compound; space group; case; method; remark; result; experimental value
CdZnO2; R3m; F substituting for O (next to 3 Cd and 1 Zn), 1 in 14; DFT (PBEsol); doubtful: it includes the strain energy of another functional's geometry; energy of substitution -1.01 eV; -
C14 ZrAl2; P63/mmc; Cd substituting for Al (site 1 of 2), 1 in 24; DFT (PBEsol); -; energy of substitution 0.71 eV; -
InGaSSe; R3m; sheet, 4 layers; PBE+D3(BJ); -; "average nearest-neighbor distance ⟨dNN⟩ 2.512 Å; height difference Δz between the highest and lowest atoms 29.06 Å; average interlayer spacing 8.005 Å"; -
AlNiPtAs; Pmn21; (100) face, 7.4 Å thick film; DFT (PBE); -; density of states within about 0.2 eV of the Fermi energy 0.502 states/eV per atom; -
Ga2TeSe; P3m1; two-dimensional (2D) nanosheet, 2L; PET-OMat-S+D3(BJ) (machine-learned potential); -; cleavage energy 0.32 J/m2; -
Pb2Au2Cu2Zr3; Amm2; -; DFT (PBE); -; density of states within about 0.4 eV of the Fermi energy 0.489 states/eV per atom; -
Bi2SO5; Aem2; neutral H interstitial, 32-atom cell, from the pure elements; MACE-MPA-0 (machine-learned potential); doubtful: it includes the strain energy of another functional's geometry; E_f 1.26 eV; -
Al2Ni; I4/mmm; neutral carbon in an interstitial position, 27-atom supercell; DFT-LDA; -; density of states within about 0.4 eV of the Fermi energy 0.334 states/eV per atom; -
PtTi3Si4; Pm; substitutional aluminum impurity at the silicon site (site 2 of 4), 6.25% Al substitution; DFT (PBE); -; density of states within about 0.4 eV of the Fermi energy 0.586 states/eV per atom; -
Mo3TiN4; P-6m2; -; DFT (PBEsol); -; E_form -0.89 eV per atom; -
MgTe; P63mc; (10-10) surface, 11.8 Å film; DFT (PBEsol); -; IP 5.69 eV; -
Ta2Si; I4/mcm; (101) surface, 3.9 Å film; DFT (PBE); -; density of states within about 0.2 eV of the Fermi energy 0.838 states/eV per atom; -
GeSiO4; C2221; substitutional nitrogen impurity at the oxygen site (site 2 of 2), substituted fraction x = 1/16; RPBE; doubtful: it includes the strain energy of another functional's geometry; energy of substitution 4.79 eV; -
Ge3Si3N8; P-6; substitutional indium impurity at the germanium site, substituted fraction x = 1/6; r2SCAN+rVV10; doubtful: the moment doesn't fit the electron count, so bands are partly filled on this k-mesh; "net spin magnetization integrated over the cell 0.833 μB; maximum local spin moment 0.260 μB"; -
pyrite-type CdS2; Pa-3; (001) surface, 12.6 Å film; PBE+rVV10L; doubtful: it includes the strain energy of another functional's geometry; surface energy 0.36 J/m2; -
Al2GaIn2PAs4; Cm; -; DFT (r2SCAN); -; calculated electronic band gap 0.99 eV; -
In5AlSe6; -; two-dimensional (2D) nanosheet; PBE+D3; doubtful; electron affinity (EA) 4.30 eV; -
Sn2GeZnO4; Pm; -; HSE06@PBE; -; calculated minimum direct energy gap 2.564 eV; -
PdCo; R-3m; (11-20) face, 6.7 Å thick film; DFT-LDA; -; magnetic moment 1.09 μ_B/atom; -
stishovite (silicon dioxide); P42/mnm; (100) face, 8.4 Å thick film; r2SCAN+rVV10; doubtful: it includes the strain energy of another functional's geometry; surface energy 1.68 J/m2; SiO2 (amorphous, fused silica): mean surface energy = 0.3 J/m² (approximate, solid-vapour)
CoRuGeSi; P21; (100) face, 9.2 Å thick film; DFT (PBEsol); -; surface energy 2.20 J/m2; -
SnSiO4; P2; -; MACE-MPA-0 (machine-learned potential); -; average volume per atom 15.9 Å³ per atom; -
Mo2WTa3; Amm2; substitutional silver impurity at the molybdenum site (14-fold site), 25% Ag substitution; rSCAN; -; density of states within about 0.4 eV of the Fermi energy 0.769 states/eV per atom; -
4H-cadmium(II) iodide; -; two-dimensional (2D) nanosheet, 2L; PBE+D3(BJ); -; IP 6.25 eV; -
chalcopyrite SnBeP2; -; (110) face, 3.8 Å thick film; BLYP; -; electron affinity (EA) 4.13 eV; -
CaSrTe2; P4/mmm; (110) face, 19.4 Å thick film; LAK; -; IP 4.79 eV; -
Ge2PBr; Pmn21; two-dimensional (2D) nanosheet, 2L; rSCAN; -; IP 5.74 eV; -
H4Pb2CuO4BrCl; P4mm; -; PBE+U; doubtful: it includes the strain energy of another functional's geometry; energy relative to the composition-weighted average of H4Pb2CuO4Cl2 and H4Pb2CuO4Br2 in their P4mm forms 5.214 meV atom⁻¹; -
nickel disilicide; -; thin film exposing the (111) face, around 9 angstroms thick, outermost silicon swapped out for molybdenum; DFT-LDA; -; magnetic moment 0.36 μ_B/atom; -
alpha-cristobalite germanium oxide; P41212; (100) face, 7.4 Å thick film; DFT (PBE); doubtful: it includes the strain energy of another functional's geometry; surface energy 0.50 J/m2; -
aluminium diboride; P6/mmm; (11-20) face, 10.5 Å thick film; DFT (PBE); -; surface energy 2.09 J/m2; -
TiWSi2; P-6m2; (010) face, 8.9 Å thick film; DFT (PBE); -; calculated electronic band gap 0.00 eV; -